At the HSE06 hybrid DFT level, O at the N position (O_N) in Y₅ScN₆ (No. 12) (on the 8j site with fractional coordinates 0.24, 0.34, 0.75) shows a transition level ε(+1/0) measured from the VBM of 1.07 eV and a transition level ε(+1/0) measured down from the CBM of 0.00 eV.
At the HSE06 hybrid DFT level, the (11-3) La₂MgIrO₆ surface (No. 14) (top layer O, then 3 O, from the bulk band edges) shows an EA of 3.60 eV.
According to r2SCAN meta-GGA, the (20-1) Y₂RhSi₂ surface (No. 12) (top layer Y, then YSi) has an outward relaxation of surface Y atoms relative to the slab center of -0.05 Å.
According to r2SCAN meta-GGA, the (110) AgInCr₄Se₈ surface (No. 216) (top layer Cr, then 2 Se, from the bulk band edges) has an EA of 5.06 eV.
According to r2SCAN with HSE06 band edges, a vacancy on the Ge sublattice (V_Ge) in double perovskite La₂MgGeO₆ (remark: further charges may be stable) has an unpaired electron number in the q = +4 state of 0.00, an unpaired electron number in the q = +3 state of 1, an unpaired electron number in the q = +2 state of 0.00, an unpaired electron number in the q = 0 state of 0.00, an unpaired electron number in the q = -2 state of 0.00 and an unpaired electron number in the q = -3 state of 1.
At the HSE06 hybrid DFT level, the (001) HoCuS₂ surface (No. 62) (top layer Cu, then half a plane of S and 2 Ho, from the bulk band edges) (remark: 4f levels left out) shows an EA of 3.46 eV.
According to r2SCAN with HSE06 band edges, F at the O position (F_O) in Bi₂CuSbO₆ (No. 14) (atomic position 4e: 0.33, 0.72, 0.44) (remark: further charges may be stable) has a transition level ε(+1/-1) measured from the VBM of 1.96 eV and a transition level ε(+1/-1) measured down from the CBM of 0.92 eV.
According to r2SCAN with HSE06 band edges, Zr at the Y position (Zr_Y) in orthorhombic lanthanum yttrium oxide (remark: further charges may be stable) has a PL band width W(300 K) for hole capture by the 0 state of 0.63 eV.